Calculated properties

1. CaRuO4 (I41/a): r2SCAN meta-GGA electron band mass 1.99 m_e
2. KLaTi2O6 (C2/m): SCAN (remark: doubtful) electron band mass 1.51 m_e
3. PbSe<sub>2</sub>Te<sub>2</sub>Zn<sub>3</sub> (Cm): GLLB-SC electron band mass 0.17 m_e
4. ordered AlP<sub>0.4</sub>As<sub>0.6</sub> (I-4m2): r2SCAN+D4 (remark: doubtful) electron band mass 0.33 m_e
5. PbS<sub>4</sub>Si (I-4): TASK electron band mass 0.72 m_e
6. AuFO<sub>2</sub>Sr<sub>2</sub> (R-3m): WC (remark: doubtful) electron band mass 0.87 m_e
7. Br<sub>5</sub>ClGaLuRb<sub>2</sub> (P1): TM (remark: doubtful) electron band mass 0.66 m_e
8. ordered Mg<sub>0.75</sub>Hg<sub>0.25</sub>Se (R-3m): r2SCAN meta-GGA electron band mass 0.28 m_e